First-principles data

The reaction C4H7O2* → C3H7* + CO2 at a full inhibitor layer of butanoic acid (bound by nPrCOOH → C4H7O2* + ½ H2; 6.1 per nm²) on bare (111) face of copper (simulation cell cross-section 1.48 nm²) was studied in transition-state theory on optB88-vdW//r2SCAN+rVV10 (remark: r2SCAN+rVV10 missed its lab check on layers' densities and losses; faster ways of decomposing weren't searched; with estimated vibrations), where its log10 of the net rate per site in s⁻¹, ignoring competing reactions (150 °C) equals -19.8, its log10 of the net rate per site in s⁻¹, ignoring competing reactions (250 °C) equals -13.5, its log10 of the net rate per site in s⁻¹, ignoring competing reactions (350 °C) equals -9.2 and its log10 of the net rate per site in s⁻¹, ignoring competing reactions (450 °C) equals -6.1.
Within r2SCAN+rVV10, the reaction AlCl3 → AlCl2* + Cl* at a full inhibitor layer of aniline (bound by aniline → C6H6N* + ½ H2; 2.7 per nm²) on bare W(110) (1.48 nm² cell) (remark: not checked against measurements; the inhibitors move aside, over an unknown barrier) is found to have a transition-state energy (relative to the separated reactants) of -0.95 eV, an activation barrier (from the adsorbed state) of 0.92 eV and a reaction energy (from the separated reactants to the adsorbed products) of -1.29 eV.
Within ωB97M-V//r2SCAN+rVV10, the reaction Si-H* + B2H6 → Si-B2H5* + H2 on Si0.5Ge0.5(100)-(2×1) with the dangling bond of each dimer atom saturated by one H (simulation cell cross-section 1.22 nm²) (remark: r2SCAN+rVV10 missed its lab check on barriers; an approximate top, which may be no true saddle; one random arrangement of the alloy) is found to have an activation barrier (from the adsorbed state) of 1.92 eV and a transition-state energy (relative to the separated reactants) of 1.65 eV.
The reaction Co(CO)3(NO) → Co(CO)2(NO)* + CO* at a full inhibitor layer of (dimethylamino)trimethylsilane (bound by SiMe3(NMe2) → SiC5H14N* + ½ H2; 1.9 per nm²) on bare (0001) face of ruthenium (surface cell area 1.57 nm², p = 10 Pa) was studied in transition-state theory on rev-vdW-DF2//r2SCAN+rVV10 (remark: not checked against measurements; from a constrained structure, not a true saddle; the inhibitors move aside, over an unknown barrier; the top may be a constrained point on the way into the layer; with estimated vibrations), where its Arrhenius activation energy of the reaction from the adsorbed state (250 °C) equals 0.56 eV, its log10 of the rate constant of the reaction from the adsorbed state in s⁻¹ (250 °C) equals 5.2, its log10 of the reverse rate constant in s⁻¹ (250 °C) equals -19.7 and its log10 of the reaction probability per collision (250 °C) equals -9.4.
Within rev-vdW-DF2//r2SCAN+rVV10, the reaction MoCl5 → MoCl4* + Cl* at a full inhibitor layer of aniline (bound by aniline → C6H6N* + ½ H2; 2.4 per nm²) on bare (110) face of tantalum (simulation cell cross-section 1.23 nm²) (remark: not checked against measurements; a product has no bond to the surface, and might desorb) is found to have a reaction energy (from the separated reactants to the adsorbed products) of -1.95 eV.
Within transition-state theory on optB88-vdW//r2SCAN+rVV10, H2 adsorbed on a full inhibitor layer of butanoic acid (bound by nPrCOOH → C4H7O* + O* + ½ H2; 3.9 per nm²) on bare (110) face of molybdenum (surface cell area 1.54 nm², p = 10 Pa) (remark: r2SCAN+rVV10 missed its lab check on layers' densities and losses) is found to have a log10 of the equilibrium fractional coverage by the intact molecule, ignoring reactions (250 °C) of -12.4.
The reaction [C3H3N2]H* + Hf(NMe2)4 → [C3H3N2]Hf(NMe2)3* + HNMe2 (Hf(NMe2)4 = tetrakis(dimethylamido)hafnium) at a full inhibitor layer of imidazole (bound by imidazole + OH* → C3H3N2* + H2O; 3.3 per nm²), less one molecule per cell, on amorphous HfO2 with 6.7 OH/nm² (simulation cell cross-section 1.19 nm²) was studied in ωB97M-V//r2SCAN+rVV10 (remark: not checked against measurements; one patch of a glass that a learned potential made; other bonds change too), where its reaction energy (from the separated reactants to the adsorbed products) equals -2.44 eV and its reaction energy (from the separated reactants to the separated products) equals -2.00 eV.
Mo(CO)6 adsorbed on OH/H2O-terminated GaN(0001), with OH on 3/4 and H2O on 1/4 of the topmost Ga atoms (simulation cell cross-section 1.05 nm²) was studied in rev-vdW-DF2//r2SCAN+rVV10 (remark: not checked against measurements; the polar slab has an unscreened field; the slab has a lower form), where its molecular adsorption energy (negative if bound) equals -0.33 eV.
Bis(ethylcyclopentadienyl)ruthenium adsorbed on a full inhibitor layer of benzoic acid (bound by PhCOOH + OH* → C7H5O2* + H2O; 3.4 per nm²), less one molecule per cell, on amorphous SiO2 with 4.1 OH/nm² (surface cell area 1.45 nm², p = 10 Pa) was studied in transition-state theory on optB88-vdW//r2SCAN+rVV10 (remark: not checked against measurements; one patch of a glass that a learned potential made; the slab has a lower form; with estimated vibrations), where its log10 of the equilibrium fractional coverage by the intact molecule, ignoring reactions (250 °C) equals -0.2.
Tetrakis(dimethylamido)hafnium adsorbed on a full inhibitor layer of butanethiol (bound by BuSH + NH2* → C4H9S* + NH3; 3.4 per nm²), less one molecule per cell, on 2×1 reconstruction of Si(100) with one NH2 and one H coadsorbed on each dimer and NH2 at the same end of every dimer in a row (surface cell area 1.18 nm², p = 10 Pa) was studied in transition-state theory on optB88-vdW//r2SCAN+rVV10 (remark: not checked against measurements; with estimated vibrations), where its log10 of the equilibrium fractional coverage by the intact molecule, ignoring reactions (250 °C) equals -5.0.
Within transition-state theory on optB88-vdW//r2SCAN+rVV10, the reaction Mo(PhEt)2 → C16H19Mo* + H* (by C-H scission; Mo(PhEt)2 = bis(ethylbenzene)molybdenum) on a-MoO3 surface (4.1 OH nm⁻²) representing the native oxide of molybdenum (surface cell area 1.46 nm², p = 10 Pa) (remark: r2SCAN+rVV10 missed its lab check on sticking probabilities; a higher saddle may lie on the way; a lower path may exist; one patch of a glass that a learned potential made; the product can fall back, so it assumes a further step that takes 1 s; with estimated vibrations) is found to have a log10 of the net rate per site in s⁻¹, ignoring competing reactions (150 °C) of -20.7, a log10 of the net rate per site in s⁻¹, ignoring competing reactions (250 °C) of -16.8, a log10 of the net rate per site in s⁻¹, ignoring competing reactions (350 °C) of -14.2 and a log10 of the net rate per site in s⁻¹, ignoring competing reactions (450 °C) of -12.3.
Within transition-state theory on r2SCAN+rVV10, (benzene)(1,3-cyclohexadiene)ruthenium adsorbed on bare cubic TaN(100), distorted (1.54 nm² cell, gas at 10 Pa) (remark: not checked against measurements; a structure isn't fully relaxed; crowded by its periodic images; the adsorbed molecule has a nearly broken bond; the ideal slab's distortion is peculiar to this cell) is found to have a log10 of the equilibrium fractional coverage by the intact molecule, ignoring reactions (250 °C) of 0.0.
Within rev-vdW-DF2//r2SCAN+rVV10, the reaction N-H* + Ni(dmap)2 → N-Ni(dmap)* + Hdmap (Ni(dmap)2 = bis(1-dimethylamino-2-propoxo)nickel) on a-Si3N4 slab terminated by NH2 (4.3 nm⁻²) and NH (4.3 nm⁻²) (simulation cell cross-section 2.33 nm²) (remark: not checked against measurements; a structure isn't fully relaxed; its edge-sharing tetrahedra may be unusually reactive; one patch of a glass that a learned potential made; the slab has a lower form) is found to have a reaction energy (from the separated reactants to the adsorbed products) of 0.08 eV and a desorption energy of the gaseous product of 0.77 eV.
Within transition-state theory on HSE06-D3(BJ)//r2SCAN+rVV10, bis(ethylcyclopentadienyl)ruthenium adsorbed on a full inhibitor layer of aniline (bound by aniline → C6H6N* + H*; 2.7 per nm²), less one molecule per cell, on bare amorphous Al2O3 (1.11 nm² cell) (remark: not checked against measurements; crowded by its periodic images; one patch of a glass that a learned potential made; with estimated vibrations) is found to have a Arrhenius activation energy of molecular desorption (250 °C) of 1.33 eV, a log10 of the rate constant of molecular desorption in s⁻¹ (150 °C) of 2.3, a log10 of the rate constant of molecular desorption in s⁻¹ (250 °C) of 5.4 and a log10 of the rate constant of molecular desorption in s⁻¹ (350 °C) of 7.4.
Within transition-state theory on r2SCAN+rVV10, bis(ethylcyclopentadienyl)ruthenium adsorbed on a full inhibitor layer of bis(dimethylamino)dimethylsilane (bound by SiMe2(NMe2)2 + H* → SiC4H12N* + C2H7N; 1.9 per nm²), less one molecule per cell, on amorphous RuO2 film on Ru(0001) bearing 3.8 OH/nm² (model of the native oxide on Ru) (simulation cell cross-section 1.57 nm²) (remark: not checked against measurements; its electronic state is in doubt; one patch of a glass that a learned potential made; with estimated vibrations) is found to have a Arrhenius activation energy of molecular desorption (250 °C) of 0.75 eV, a log10 of the prefactor of molecular desorption in s⁻¹ (250 °C) of 18.2, a log10 of the rate constant of molecular desorption in s⁻¹ (150 °C) of 9.2, a log10 of the rate constant of molecular desorption in s⁻¹ (250 °C) of 11.0 and a log10 of the rate constant of molecular desorption in s⁻¹ (350 °C) of 12.1.
Within transition-state theory on ωB97M-V//r2SCAN+rVV10, the reaction O-H* + Mo(cht)(CO)3 → O-Mo(CO)3(cht·H)* (Mo(cht)(CO)3 = tricarbonyl(cycloheptatriene)molybdenum) on hydroxylated m-ZrO2(-111) slab carrying 4.5 bridging OH per nm² (surface cell area 1.33 nm², p = 10 Pa) (remark: r2SCAN+rVV10 missed its lab check on sticking probabilities; a lower, reacted state exists; includes a rearrangement of the surface; the product can fall back, so it assumes a further step that takes 1 s) is found to have a log10 of the net rate per site in s⁻¹, ignoring competing reactions (150 °C) of -8.4, a log10 of the net rate per site in s⁻¹, ignoring competing reactions (250 °C) of -9.6, a log10 of the net rate per site in s⁻¹, ignoring competing reactions (350 °C) of -10.5 and a log10 of the net rate per site in s⁻¹, ignoring competing reactions (450 °C) of -11.0.
The reaction O-H* + MoF6 → O-MoF5* + HF (with that O pulled off the surface in the product's settled form) on amorphous InGaZnO4 with 6.9 OH per nm² (1.16 nm² cell, gas at 10 Pa) was studied in transition-state theory on optB88-vdW//r2SCAN+rVV10 (remark: r2SCAN+rVV10 missed its lab check on sticking probabilities; a lower, reacted state exists; includes a rearrangement of the surface; one patch of a glass that a learned potential made; other bonds change too; the slab has a lower form; with estimated vibrations), where its log10 of the net rate per site in s⁻¹, ignoring competing reactions (150 °C) equals 1.9, its log10 of the net rate per site in s⁻¹, ignoring competing reactions (250 °C) equals 3.9, its log10 of the net rate per site in s⁻¹, ignoring competing reactions (350 °C) equals 4.2 and its log10 of the net rate per site in s⁻¹, ignoring competing reactions (450 °C) equals 4.1.
The reaction Mo(CO)6 → Mo(CO)5* + CO* on Co(0001) surface with a full monolayer of hydrogen adsorbed at fcc sites (simulation cell cross-section 0.84 nm²) was studied in optB88-vdW//r2SCAN+rVV10 (remark: not checked against measurements), where its reaction energy (from the separated reactants to the adsorbed products) equals -0.03 eV.
Within rev-vdW-DF2//r2SCAN+rVV10, the reaction [C4H9S]* + Ru(EtCp)2 → EtCp* + [C4H9S]Ru(EtCp) (Ru(EtCp)2 = bis(ethylcyclopentadienyl)ruthenium) at a full inhibitor layer of butanethiol (bound by BuSH + OH* → C4H9S* + H2O; 5.8 per nm²) on hydroxylated (0001) surface of hexagonal La2O3 with 10.0 OH groups per nm² (simulation cell cross-section 1.20 nm²) (remark: not checked against measurements; crowded by its periodic images; from a constrained structure, not a true saddle; the slab has a lower form; the surface has many forms, and lower ones may exist) is found to have an activation barrier (from the adsorbed state) of 10.88 eV.
Within rev-vdW-DF2//r2SCAN+rVV10, the reaction Ru(dmbd)(CO)3 → Ru(dmbd)(CO)2* + CO* (Ru(dmbd)(CO)3 = tricarbonyl(2,3-dimethylbutadiene)ruthenium) on bare WC(0001), ending in W (0.88 nm² cell) (remark: not checked against measurements; other bonds change too) is found to have a reaction energy (from the separated reactants to the adsorbed products, with the surface annealed) of -4.94 eV.
The initial uptake of MoF6 with no inhibitor on bare CoSi2(111), ending in a Si-Co-Si trilayer versus amorphous Si3N4 with 4.3 NH2 and 4.3 NH per nm² (partial pressure of the precursor: 10 Pa) was studied in transition-state theory on r2SCAN+rVV10 (no better than guessing on published processes) (remark: this method missed its lab check on sticking probabilities; first steps on ideal surfaces, not a film's selectivity; one patch of a glass that a learned potential made; the slab has a lower form; this approach missed its lab check on selectivity; uptake on CoSi2(111) may be too high), where its log10 of the uptake rate on CoSi2(111) over that on Si3N4 (250 °C) equals 0.2, its log10 of the uptake rate on CoSi2(111) over that on Si3N4 (400 °C) equals 1.0 and its log10 of the uptake rate on CoSi2(111) over that on Si3N4 (550 °C) equals 1.7.
Within transition-state theory on rev-vdW-DF2//r2SCAN+rVV10, the reaction [C6H6N]* + MoO2Cl2 → Cl* + [C6H6N]MoO2Cl at a full inhibitor layer of aniline (bound by aniline + OH* → C6H6N* + H2O; 3.6 per nm²), less one molecule per cell, on w-CoO(0001) with a bridging OH density of 5.7 × 10¹⁴ cm⁻² (Co native oxide model) (surface cell area 1.40 nm², p = 10 Pa) (remark: not checked against measurements; an unconfirmed saddle; this method nearly closes the oxide's gap; with estimated vibrations) is found to have a Arrhenius activation energy of the reaction from the adsorbed state (400 °C) of 0.63 eV, a log10 of the rate constant of the reaction from the adsorbed state in s⁻¹ (400 °C) of 8.5, a log10 of the reverse rate constant in s⁻¹ (400 °C) of 11.1 and a log10 of the reaction probability per collision (400 °C) of 0.0.
Within transition-state theory on optB88-vdW//r2SCAN+rVV10 (no better than guessing on published processes), the initial uptake of MoF6 with no inhibitor on θ-TaN(0001), with a full layer of NH in the places of the next N versus amorphous Si3N4 with 4.3 NH2 and 4.3 NH per nm² (partial pressure of the precursor: 10 Pa) (remark: r2SCAN+rVV10 missed its lab check on sticking probabilities; first steps on ideal surfaces, not a film's selectivity; one patch of a glass that a learned potential made; the limits are for a further step that takes 1 s or no time; the slab has a lower form; this approach missed its lab check on selectivity; uptake on NH-covered TaN may be too high) is found to have a lower limit of log10 of the uptake rate on NH-covered TaN over that on Si3N4 (250 °C) of -5.3, a lower limit of log10 of the uptake rate on NH-covered TaN over that on Si3N4 (550 °C) of -4.1, a upper limit of log10 of the uptake rate on NH-covered TaN over that on Si3N4 (250 °C) of 0.5 and a upper limit of log10 of the uptake rate on NH-covered TaN over that on Si3N4 (550 °C) of -3.1.